DFT results

r2SCAN gives Y<sub>6</sub>Ru<sub>5</sub>Ag(001) (No. 71) (21.5 Å film) a surface formation energy of 1.73 J/m2.
r2SCAN gives Mg<sub>2</sub>GeSiO<sub>6</sub>(010) (No. 14) (5.0 Å film) a surface formation energy of 1.33 J/m2.
LDA predicts that Ga<sub>3</sub>N<sub>2</sub>P(100) (No. 44) (10.2 Å film) (remark: doubtful: it includes the strain energy of another functional's geometry) has a surface formation energy of 1.16 J/m2.
PET-OMAD-S (machine-learned potential) predicts that tin monoarsenide(10-10) (No. 194) (6.9 Å film) has a surface formation energy of 0.47 J/m2.